Q: What does r2SCAN+D3(BJ) give for Sr4GeTeI2 [P2/m, #10] (-3% [100] uniaxial strain)?
A: The calculated VBM–CBM gap is 0.41 eV.

In experiments on LaSF (tetragonal, PbFCl type, P4/nmm), the optical gap is 3.0 eV (diffuse reflectance).
Task: estimate the HSE06 result for LaSF [P63/mmc].
Answer: calculated VBM–CBM gap 2.93 eV

Q: What does r2SCAN+SOC give for PtRh [R-3m]?
A: The resistivity–mean free path product in the basal plane is 4.174 10⁻¹⁶ Ω m² and the c-axis resistivity–mean free path product is 4.253 10⁻¹⁶ Ω m².

Task: estimate the optB88-vdW result for GaSbS2 [P2/c] (remark: doubtful: it includes the strain energy of another functional's geometry).
Answer: ΔEf -0.49 eV per atom

Task: estimate the DD-PBE0 result for SnGe3O4 [P1].
Answer: calculated VBM–CBM gap 2.78 eV

Task: estimate the rVV10 result for SnGe2Sb2Te6 [R3m].
Answer: volume 32.5 A^3/atom

Q: What does PBEsol+DMFT give for Sn2NiBa [R-3m, #166] (constrained to the BaPdSn2 lattice)?
A: The largest screened d-shell local moment in the paramagnetic phase is 0.060 Bohr magnetons, the instantaneous d-shell moment (maximum over sites) is 0.942 Bohr magnetons and the effective mass enhancement is 1.130.

Q: What does PET-OMAD-S (machine-learned potential) give for Al6PtBa [P4/mmm, #123]?
A: The C44 is 45.37 GPa, the isotropic Poisson ratio (VRH) is 0.258, the longitudinal acoustic velocity (polycrystalline average) is 4.988 km/s, the aggregate shear-wave velocity VS is 2.849 km/s and the θD from elastic constants is 345.1 K.